With harmonic transition-state theory on r²SCAN+rVV10//rev-vdW-DF2, we obtain for the reaction Ru(MeCp)2* + O* → Ru(MeCp)* + cyclo[C(CH3)(O)CHCHCHCH]* on Ru(0001) (remark: the same calculation in rev-vdW-DF2 missed its lab check on barriers; only an estimate, as no saddle converged) a log10 of the forward rate constant in s⁻¹ (200 °C, per site at unit coverages) of 1.3, a log10 of the forward rate constant in s⁻¹ (300 °C, per site at unit coverages) of 3.4, a log10 of the forward rate constant in s⁻¹ (400 °C, per site at unit coverages) of 4.8 and a log10 of the backward rate constant in s⁻¹ (300 °C, per site at unit coverages) of -4.0.

Calculations on the reaction MoOBr* → MoO* + Br* on Mo(321) with harmonic transition-state theory on RPBE//rev-vdW-DF2 yield a log10 of the forward rate constant in s⁻¹ (200 °C) of 12.0, a log10 of the forward rate constant in s⁻¹ (300 °C) of 12.1, a log10 of the forward rate constant in s⁻¹ (400 °C) of 12.1 and a log10 of the backward rate constant in s⁻¹ (300 °C, per site at unit coverages) of 8.0.